Calculated properties

Y₂Ir₆B (space group Fm3̄m, #225) | PBEsol | formation energy per atom -0.6 eV/atom
Ca6HfSe8 (space group Fm-3m) | PBEsol | harmonic mean of the directional hole effective masses 0.456 m₀ | Hill-averaged shear modulus GH 30.06 GPa | aggregate Young's modulus Y (VRH) 74.00 GPa | second-order elastic constant C11 101.7 GPa | second-order elastic constant C12 17.88 GPa | second-order elastic constant C44 24.01 GPa